Crystal, System, Theory, Remark, "G_ads (harmonic), 10 Pa, 200 °C [eV]", "G_ads (harmonic), 10 Pa, 300 °C [eV]", "G_ads (harmonic), 10 Pa, 400 °C [eV]"
SiF₃I adsorbed on the (110) facet of tetragonal-phase MoSi₂ terminated by molybdenum and silicon, -, r2SCAN+rVV10//rev-vdW-DF2, the same calculation in rev-vdW-DF2 missed its lab check on binding energies, 0.40, 0.64, 0.87
NbCp(CO)4 adsorbed on Si-terminated NbSi2(10-12), -, optB88-vdW//rev-vdW-DF2, "the same calculation in rev-vdW-DF2 missed its lab check on binding energies; some starts fell apart, so it may be short-lived", 0.03, 0.35, 0.66
MoOF2 adsorbed on Mo(321), -, r2SCAN+rVV10//rev-vdW-DF2, "the same calculation in rev-vdW-DF2 missed its lab check on binding energies; some starts fell apart, so it may be short-lived", -4.28, -3.98, -3.68
HBr* on Al-terminated Al₃Ti(110), -, optB88-vdW//rev-vdW-DF2, the same calculation in rev-vdW-DF2 missed its lab check on binding energies, 0.68, 0.88, 1.08
cyclo[C(CH3)CH2CH2CH2CH] adsorbed on Ru(0001), -, r2SCAN+rVV10//rev-vdW-DF2, the same calculation in rev-vdW-DF2 missed its lab check on binding energies, -0.58, -0.29, 0.00
atomic Br adsorbed on Si-terminated C49-TiSi2(021) (axes a < c < b), -, optB88-vdW//rev-vdW-DF2, the same calculation in rev-vdW-DF2 missed its lab check on binding energies, -2.24, -2.03, -1.83
AlHCl₂_ads on iridium (111), -, optB88-vdW//rev-vdW-DF2, the same calculation in rev-vdW-DF2 missed its lab check on binding energies; a bond is so stretched that an adsorbate may be little more than its pieces, -1.69, -1.43, -1.18
Rh(cod)Cp adsorbed on Rh(211), "cod: 1,5-cyclooctadiene", r2SCAN+rVV10//rev-vdW-DF2, the same calculation in rev-vdW-DF2 missed its lab check on binding energies; the slab's lower magnetic state isn't used, -2.40, -2.09, -1.79
SiI₃OC(CH₃)(CHC(CH₃)(O)) on NiSi(111) terminated by both Ni and Si, -, rev-vdW-DF2, "this method missed its lab check on binding energies; a lower, chelated state may have been missed", -0.80, -0.47, -0.15
adsorbed NH₃ on Al-terminated θ-CuAl₂(001), -, RPBE//rev-vdW-DF2, the same calculation in rev-vdW-DF2 missed its lab check on binding energies, 0.56, 0.78, 0.99
MoOBr* on Si-terminated Mo₃Si(110), -, RPBE//rev-vdW-DF2, the same calculation in rev-vdW-DF2 missed its lab check on binding energies, -2.50, -2.20, -1.91
SiH₂F₂_ads on tungsten (110), -, RPBE//rev-vdW-DF2, the same calculation in rev-vdW-DF2 missed its lab check on binding energies, -0.47, -0.22, 0.03